Calculated properties

Pu2Pt(001) (Pnma) (9.2 Å slab) was studied in optPBE-vdW, where its calculated E_gap equals 0.00 eV. Within PBEsol, neutral V_Al (14-fold site) in RuRh2Al3 (P4/mmm) (relative to the pure elements, supercell of 24 atoms) is found to have a formation energy of 4.22 eV. Within HSE06, the (100) surface of HfFe4Ge2 (P42/mnm) (10.4 Å film) is found to have a vacuum work function of 4.34 eV. Within r2SCAN, V3WRu2 (Cmmm) is found to have an atomic volume of 13.7 Å³ per atom. Within rev-vdW-DF2, Ti2NbSi6(001) (C222) (6.6 Å slab) is found to have a DOS within ~0.2 eV of E_F of 0.982 states/eV per atom. Ni3AgAl4(110) (P4/mmm) (10.2 Å slab) was studied in r2SCAN+rVV10, where its vacuum work function equals 4.75 eV. Within r2SCAN, Hf_Nb (site 1 of 3) in Ta5Nb3C2N2 (P3m1) (1 out of 12) is found to have a DOS within ~0.4 eV of E_F of 0.358 states/eV per atom. Within r2SCAN, PtSbSe(010) (Pmn21) (20.7 Å slab) is found to have a DOS within ~0.2 eV of E_F of 0.469 states/eV per atom. Within LDA, neutral V_Sn in CsSnSb (C2/m) (36-atom supercell) is found to have a DOS within ~0.4 eV of E_F of 0.318 states/eV per atom. Within MACE-MPA-0 (machine-learned potential), NbCrW2Os12 (P3m1) is found to have a formation energy of -0.05 eV per atom. Br substituting for Si in C40 CrSi2 (P6222) (1 in 18) was studied in r2SCAN (remark: doubtful), where its a-axis length equals 4.411 Å, its lattice parameter c equals 6.408 Å, its average of the 10 shortest interatomic distances from the doping site equals 2.606 Å and its per-atom volume change ΔV/V_0 equals 3.631 %. Within HSE03, MgCd4O5(110) (I4/mmm) (9.3 Å slab) is found to have a calculated E_gap of 1.09 eV.